DFT results

## CaBi2ZrO6 (R3, no. 146), at 8 GPa
HSE06+BSE results
50th-percentile optical transition energy: 6.258 eV

## Ga4Al2N5P (Cm, no. 8)
r2SCAN results
50th-percentile optical transition energy: 7.093 eV

## Cs5AuO2Te (P4/mmm, no. 123)
revTPSS results
50th-percentile optical transition energy: 5.714 eV

## Na2TaVS4 (P-6m2, no. 187)
HSE06 results
remark: doubtful: two programs disagree under PBEsol
50th-percentile optical transition energy: 4.093 eV

## CaSeF6 (C2/m)
HSE06+BSE results
50th-percentile optical transition energy: 8.520 eV

## Ba2LaAcO4Br2 (Amm2, no. 38), at the lattice parameters of Ba2LaAcO4I2
r2SCAN results
50th-percentile optical transition energy: 8.379 eV

## WTeO6 (P-3, no. 147)
r2SCAN results
50th-percentile optical transition energy: 5.215 eV
energy relative to the R-3 ordering: -0.626 meV atom⁻¹

## MgGa2Te4 (P-42m)
PBEsol results
50th-percentile optical transition energy: 3.728 eV

## HfTiFe3Sb2 (R3m, no. 160), at the lattice parameters of HfTiFe3As2
r2SCAN results
50th-percentile optical transition energy: 2.916 eV

## Ba2SnO2S2 (P21/m)
PBEsol results
50th-percentile optical transition energy: 6.256 eV

## AgGaO2 (Pna21)
PBEsol results
50th-percentile optical transition energy: 3.953 eV

## Ba2CdSe2F2 (P-4m2), +2.4% shear strain between [100] and [001]
Hartree-Fock results
50th-percentile optical transition energy: 13.72 eV

## MgAg2GeSe4 (Fmm2, no. 42)
MS1 results
50th-percentile optical transition energy: 4.610 eV

## ordered AgCNTe0.75S0.25 (Pm, no. 6), under biaxial strain of +4.5% in the (001) plane
r2SCAN results
50th-percentile optical transition energy: 5.625 eV

## HgPtF6 (R-3, no. 148)
r2SCAN results
50th-percentile optical transition energy: 6.755 eV

## cubic lead zirconate (Pm-3m, no. 221)
r²SCAN+rVV10 results
50th-percentile optical transition energy: 6.253 eV